Simulation summary

With DFT-r2SCAN, we obtain for a Si dangling bond (backed by two O and one Si) near the interface of SiO2 on Si0.75Ge0.25(110) strained to Si (1.4 Å into the amorphous SiO2 from interface 1, total charge +1, reaction: Si-H → bare Si + H in a nearby bond) (remark: one path at one site in one model; the same calculation in HSE06 missed its lab check) an energy of the transition state relative to the neutral passivated site alone and a hole at the valence edge of Si0.75Ge0.25 of 3.08 eV and an energy of the final state relative to the neutral passivated site alone and a hole at the valence edge of Si0.75Ge0.25 of 2.63 eV. With HISS, we obtain for a near-interface Si dangling bond with one Ge and two Si back-bonds under HfO2/SiO2 on Si-strained Si0.75Ge0.25(001) (0.4 Å into the Si0.75Ge0.25 from interface 1, the upper (001) face of Si0.75Ge0.25 against SiO2, total charge +1, reaction: Si-H → bare Si + H in a nearby bond) (remark: one path at one site in one model; the same calculation in HSE06 missed its lab check) an energy of the transition state relative to the neutral passivated site alone and a hole at the valence edge of Si0.75Ge0.25 of 2.60 eV.